First-principles data

Task: estimate the r2SCAN meta-GGA result for Ni2MnGe3 (space group Cmmm).
Answer: shortest Ni–Ge bond length 2.43 angstrom and shortest Mn–Ge bond length 2.49 angstrom

Q: What does r2SCAN meta-GGA give for Ru2NbMg (space group P4/mmm)?
A: The Nb 4d contribution to N(EF) in states per eV per Nb atom is 0.35 and the Ru 4d contribution to N(EF) in states per eV per Ru atom is 0.71.